DFT results

Formula, System, Functional, Peak retarding force on the leaving fragment [eV/Å], Rise of the leaving fragment at the point of greatest force pulling it back [Å]
fluorinated monoclinic HfO2(-111) surface with 18.3 F atoms per nm², "recoil ejection of HfF from the surface, HfF given 13.84 eV along the outward surface normal as one unit, bound by 3 Hf-O and 4 Hf-F bonds, Hf 1.78 Å beneath the top atom, 1.31 nm² cell, T = 0 K, one MD run, leaving fragment counted as the kicked atoms and any ligands that stayed on them, without those that detached", r2SCAN molecular dynamics, 4.63, 1.96
clean (-111) surface of monoclinic ZrO2, "recoil ejection of Zr from the surface, kick along the outward normal to the Zr atom, which has 6 Zr-O bonds to the surface and lies 0.90 Å below the highest atom, 1.33 nm² cell at 0 K, one trajectory after a recoil of 18.23 eV, the departing fragment being the kicked atoms with any ligands that hung on them, less any that have broken away", r2SCAN molecular dynamics, 8.44, 5.16